{"formula": "ordered Ga₀.₇₅Al₀.₂₅P", "sg": "#215", "case": "C substituting for Ga (CGa), alloy with an ordered atomic arrangement", "xc": "DFT-HSE06", "nearest-neighbor C-P distance (charge state +1) [Å]": 1.97, "Δr(C) from the lattice site, q = +1 [Å]": 0.03, "nearest-neighbor C-P distance (charge state -1) [Å]": 1.82, "Δr(C) from the lattice site, q = -1 [Å]": 0.80}
{"formula": "the intermediate in the aqueous cleavage of the Si-Si bond of SiH-Si at a corner of a ten-atom cage cut from silicon and capped with H, as on a (111) face (a cluster model of silicon) by F⁻ with NH4⁺", "case": "3 further explicit waters, etchant at 1 mol/L, its parts already together, direct path with no adduct; at this point: with the bond broken and a new group on the center", "xc": "ωB97M-V/SMD//B3LYP-D4", "bond order (Wiberg) of the Si–Si linkage to the departing fragment": 0.05, "IAO charge on the central Si atom [e]": 0.71, "leaving Si atom charge (IAO) [e]": -0.24, "new-bond Si–F Wiberg index": 0.55}
{"formula": "Ba/Nb co-doped orthorhombic Pbcn Hf₀.₅Zr₀.₅O₂ with 6.25% Ba and 12.5% Nb on the cation sites", "case": "fully relaxed Hf₁₃Zr₁₃Nb₄Ba₂O₆₄ supercell, one special quasi-random structure", "xc": "r²SCAN+rVV10", "Q_Bader(Nb), mean [e]": 2.88, "Q_Bader(Hf), mean [e]": 2.73, "Q_Bader(Zr), mean [e]": 2.69, "Q_Bader(Ba), mean [e]": 1.57, "Q_Bader(O), mean [e]": -1.33}
{"formula": "amorphous In-Ga-Zn oxide (In:Ga:Zn = 3:2:1)", "case": "O atom (bonded to 2 In, 1 Ga and 1 Zn; 2.64 Å from the defect) at an O vacancy (charge +2; the missing O was bonded to 1 In and 2 Ga; nearest metals In at 2.3 Å, Ga at 2.3 Å, Ga at 2.4 Å, In at 2.9 Å and In at 3.4 Å)", "xc": "DFT-r2SCAN", "remark": "such values missed their lab check; a learned potential made the glass; includes a lasting rearrangement of the glass", "oxygen-17 quadrupolar coupling C_Q [MHz]": -3.24, "electric field gradient asymmetry parameter": 0.62}
{"formula": "hydroxylated wurtzite ZnO(0001) with a bridging OH density of 5.6 × 10¹⁴ cm⁻²", "case": "Si atom (in SiH2; bonded to 2 H, and to 2 O of the surface) of reacted SiH2I2 (split into SiH2 (on O) and 2 × I (on Zn)), adsorbed at a surface density of 0.92 × 10¹⁴ per cm²", "xc": "r²SCAN ΔSCF on r²SCAN+rVV10 geometries", "remark": "not checked against measurements; the slab has an unscreened polarization field; other products may be lower", "ΔBE(Si 2p3/2) vs. Si bonded to 2 H and 2 I in SiH₂I₂(g) [eV]": -3.33, "Si 2p3/2 initial-state CLS (vs. Si bonded to 2 H and 2 I in gas-phase SiH₂I₂) [eV]": -2.75, "final-state contribution to the Si 2p3/2 core-level shift relative to Si bonded to 2 H and 2 I in gas-phase SiH₂I₂ [eV]": -0.58}
{"formula": "regular As-As bond near the Al₂O₃/As-terminated In₀.₅Ga₀.₅As(001) interface", "case": "1.2 Å into the In0.5Ga0.5As from interface 1, the upper As-terminated (001) face of In0.5Ga0.5As against Al2O3, at a site bonded to 1 As + 1 Ga + 1 In", "xc": "DFT-HSE06", "remark": "one site in one model", "shortest distance across the site, As-As (charge state +1) [Å]": 4.29}
{"formula": "amorphous InZnO_x (In/Zn = 1/1)", "case": "O atom (bonded to 2 In and 2 Zn; 2.79 Å from the defect) at interstitial H (charge -1; as H on metal; nearest metals Zn at 1.7 Å, Zn at 1.7 Å, Zn at 2.1 Å, In at 3.4 Å and Zn at 3.5 Å)", "xc": "LAK on r²SCAN geometries", "remark": "such values missed their lab check; a learned potential made the glass; usually not the lowest form at this charge; includes a lasting rearrangement of the glass", "oxygen-17 quadrupolar coupling C_Q [MHz]": 3.21}
{"formula": "4H-silicon carbide", "case": "C-P pair (Cᵢ–P_C), h configuration on the C sublattice, M(q = +3) = 0 μ_B, M(q = +2) = 1 μ_B, with the q = +2 state metastable", "xc": "DFT-HSE06", "remark": "it has rearranged away from the named sites; the pair isn't bound at some charges", "configuration coordinate displacement ΔQ for the +3/+2 transition [amu^½ Å]": 1.48, "maximum atomic displacement between charge states +3 and +2 [Å]": 0.20}
{"formula": "polar orthorhombic (Pca21) ZrO2 with Y on 12.5% of the cation sites and compensating vacancies on 3.12% of the O sites", "case": "(001) film at +2% biaxial strain, one quasi-random Zr28Y4O62 cell, lowest unconstrained path found for polarization reversal in 32 formula units", "xc": "HSE06 on r²SCAN+rVV10 geometries", "remark": "not checked against measurements; a more distorted form of the stress-free polar phase is lower", "activation barrier for ferroelectric switching [meV per formula unit]": 14.5}
{"formula": "indium gallium zinc oxide", "sg": "#160", "case": "Ce substituting for Zn (CeZn), ordered host, 1×10²⁰ defects per cm³ in charge state +2, at 300 K, within the RTA, excluding free-carrier scattering", "xc": "HSE06 (partly with r²SCAN force constants) + T-matrix and Boltzmann transport", "remark": "the same calculation in r2SCAN missed its lab check on dopants that give free carriers; the defect's scattering is probably a little low; the real, disordered material conducts heat much less well", "phonon frequency at 50% cumulative lattice thermal conductivity [THz]": 1.3, "phonon mean-free-path threshold below which 50% of heat conduction occurs [nm]": 130}
{"formula": "alpha-alumina", "sg": "#167", "case": "Be substituting for Al (BeAl), charge +2, spin 3/2, about C3 symmetry, nucleus: O with 3 Al at 1.89 to 2.00 Å, with the most spin, mean of 3 alike", "xc": "DFT-HSE06", "principal component of A(¹⁷O) with the smallest absolute value [MHz]": 20.4, "principal component of A(¹⁷O) with the second-largest magnitude [MHz]": 22.7, "¹⁷O principal hyperfine coupling constant (largest in magnitude) [MHz]": -97.0, "core contribution to the ¹⁷O Fermi contact term [MHz]": 34.2}
{"formula": "beta-Si3N4", "sg": "P63/m", "case": "Cd on Si's site, charge -2, no free-carrier scattering, 1e20 defects/cm³", "xc": "r²SCAN + T-matrix and Boltzmann transport", "remark": "this method missed its lab check on dopants that give free carriers; this method makes the pure crystal's conductivity far too high", "average phonon-defect relaxation rate 1/τ at 2 THz, mass mismatch only [ns⁻¹]": 1.5, "average phonon-defect relaxation rate 1/τ at 3 THz, mass mismatch only [ns⁻¹]": 14, "average phonon-defect relaxation rate 1/τ at 4 THz, mass mismatch only [ns⁻¹]": 54, "average phonon-defect relaxation rate 1/τ at 6 THz, mass mismatch only [ns⁻¹]": 190, "average phonon-defect relaxation rate 1/τ at 8 THz, mass mismatch only [ns⁻¹]": 91, "average phonon-defect relaxation rate 1/τ at 12 THz, mass mismatch only [ns⁻¹]": 65}
{"formula": "Ta substituting for Cu at the Σ5 (210)[001] symmetric tilt grain boundary in fcc Cu", "case": "one Ta atom per 0.14 nm² of boundary, pulled along its normal at 0 K with the lateral lattice held, 30-site bicrystal 3.6 Å across at its narrowest with boundaries 12 Å apart", "xc": "DFT-PBEsol", "remark": "not checked against measurements; usually a few % past an instability", "theoretical tensile strength (peak normal stress) [GPa]": 23.0}
{"formula": "polar orthorhombic (Pca21) HfO2 with Sr on 3.12% of the cation sites and W on 3.12% of the cation sites", "case": "stress-free, one quasi-random Hf30SrWO64 cell, single domain, axis 1 the long one and 3 along the polarization as counted from fluorite", "xc": "r²SCAN+rVV10", "remark": "not checked against measurements", "piezoelectric charge constant d33 [pm/V]": -2.2, "piezoelectric charge constant d31 [pm/V]": -4.3, "piezoelectric charge constant d32 [pm/V]": -1.6, "piezoelectric charge constant d15 [pm/V]": -3.0, "piezoelectric charge constant d24 [pm/V]": 7.1, "d33,f (clamped film, along c) [pm/V]": -3.97}
{"formula": "single Zn atom on free-standing ML 1H-MoTe₂ with one empty Te column", "xc": "rev-vdW-DF2 on r²SCAN+rVV10 geometries", "remark": "the same calculation in r2SCAN+rVV10 missed its lab check; the path didn't fully converge; may not be converged", "energy of the transition state for crossing the sheet, with the free atom as zero [eV]": 0.21, "energy of the penetration transition state referenced to the adatom on the pristine sheet [eV]": 0.35}
{"formula": "interstitial hydrogen close to the interface between Al₂O₃ and Al₀.₂₅Ga₀.₇₅N(0001)", "case": "5.0 Å into the Al0.25Ga0.75N from interface 2, the N face, (000-1), of Al0.25Ga0.75N against Al2O3, bonded to 1 N at charge +1, bonded to 2 Al + 1 Ga at charge -1, Fermi level at the VBM of Al0.25Ga0.75N, against H2 molecules", "xc": "DFT-r2SCAN", "remark": "one site in one model; not checked against measurements", "E_form(q = +1) [eV]": -0.85, "E_form(q = 0) [eV]": 2.85, "E_form(q = -1) [eV]": 4.25}
{"formula": "bare tetragonal SrTiO3(001), SrO-ended", "case": "ordered monolayer of the alcohol C8H18O (R-OH → RO* + H*, R = octyl, H* on a surface anion), 3.3 molecules per nm², 1 per cell", "xc": "optB88-vdW on rev-vdW-DF2 geometries", "remark": "this kind of calculation missed its lab check; such changes were mostly too negative", "ΔWF upon coating (vacuum-level offset, band bending not included) [eV]": 1.36}
{"formula": "a-InGaZnO (In:Ga:Zn = 3:1:2)", "case": "Zn atom (bonded to 4 O; 3.74 Å from the defect) at an O vacancy with one H 2.1 Å away (charge -1; as H on metal; the missing O was bonded to 3 In; the metals nearest to the vacant site are In at 1.8 Å, In at 2.1 Å, In at 2.5 Å, In at 3.7 Å and In at 3.7 Å)", "xc": "DFT-r2SCAN", "remark": "such values missed their lab check; a learned potential made the glass; the structure isn't a minimum in HSE06; it may ionize in a larger cell; metals trap two of the electrons, and in HSE06 such forms are almost never as stable as charge +1", "C_Q(⁶⁷Zn) [MHz]": -29.7, "electric field gradient asymmetry parameter": 0.32}
{"formula": "a-InGaZnO (In:Ga:Zn = 1:1:4)", "case": "O atom (bonded to 1 Ga and 2 Zn; to 1 Ga and 3 Zn without the defect; 2.90 Å from the defect) at an O vacancy with one H 3.6 Å away (charge -1; as H on metal; the missing O was bonded to 2 In and 2 Zn; the metals nearest to the vacant site are In at 1.8 Å, In at 2.1 Å, Zn at 2.3 Å, Zn at 2.4 Å and In at 3.5 Å)", "xc": "DFT-r2SCAN", "remark": "not checked against measurements; a learned potential made the glass; it may ionize in a larger cell; metals trap two of the electrons, and in HSE06 such forms are almost never as stable as charge +1; without the cell's charged background, about 0.2 eV higher per unit of positive charge; with the core hole its sign may differ", "ΔE_B(O 1s, initial state) with respect to the pristine-film O average [eV]": -0.07, "initial-state chemical shift of the O 1s XPS binding energy from the same atom's defect-free value [eV]": 0.00}
{"formula": "amorphous InGaO_x (In/Ga = 1/2)", "case": "O atom (bonded to 1 In and 2 Ga at 1.85 to 2.13 Å), melt-quench model no. 5, without defects", "xc": "r²SCAN with semicore states", "remark": "such values missed their lab check; a learned potential made the glass", "oxygen-17 quadrupolar coupling C_Q [MHz]": -5.12}
{"formula": "amorphous InGaO_x (In/Ga = 1/1)", "case": "O atom (of a hydroxyl; neighbours In at 2.11 Å (which has 5 O), In at 2.18 Å (5 O), In at 2.27 Å (6 O); H at 0.995 Å; 0.99 Å from the defect) at interstitial H (charge -1; as a hydroxyl; nearest metals Ga at 2.3 Å, Ga at 2.6 Å, In at 2.6 Å, Ga at 2.7 Å and In at 2.7 Å)", "xc": "r²SCAN ΔSCF", "remark": "a learned potential made the glass; metals trap two of the electrons, and in HSE06 such forms are almost never as stable as charge +1; includes a lasting rearrangement of the glass; without the cell's charged background, about 0.2 eV higher per unit of positive charge", "O 1s core-level binding energy shift relative to the O average in the defect-free film [eV]": 0.68}
{"formula": "bare β-Ga2O3(010)", "case": "N atom (in C4H12N2Si; bonded to 2 C and Si, and to Ga of the surface) of reacted SiH(NMe2)3 (split into C4H12N2Si (on Ga and O), H (on Ga) and C2H6N (on Ga)), coverage 0.73 per nm²", "xc": "HSE06 ΔSCF on r²SCAN+rVV10 geometries", "remark": "not checked against measurements; the surface is metastable, as it has a lower form; other products may be lower", "E_B(N 1s) − E_B(N 1s, N bonded to 2 C and Si in gas-phase SiH(NMe2)3) [eV]": 1.88}
{"formula": "adsorbed N₂H₄ on Ir(111) bearing 1.9 preadsorbed 1,1,1,5,5,5-hexafluoroacetylacetonate (hfac) groups per nm²", "case": "1.61 nm² cell, hfac: hexafluoroacetylacetonate", "xc": "RPBE//rev-vdW-DF2", "remark": "the same calculation in rev-vdW-DF2 missed its lab check on clean surfaces", "adsorption energy, with more negative values meaning stronger binding [eV]": -0.82}
{"formula": "monoclinic HfO2", "sg": "P21/c", "case": "W on Hf's site next to Zr on Hf's site, charge +1, spin 1/2, about C1 symmetry, nucleus: W with 7 O at 1.91 to 2.21 Å, part of the defect and with the most spin", "xc": "DFT-HSE06", "remark": "transition-metal guests' couplings missed their lab check; much of the isotropic part may be the PAW potential's error; the PAW potential made test molecules' isotropic parts too large; the orbital term is left out, and may be large; the isotropic part lacks core polarization; in a test radical the isotropic part was over 25% off the all-electron value", "smallest-magnitude principal value of A(¹⁸³W) [MHz]": -99.7, "tungsten-183 principal hyperfine parameter (middle by magnitude) [MHz]": -198, "¹⁸³W hyperfine coupling A_zz (principal component with the largest absolute value) [MHz]": -227}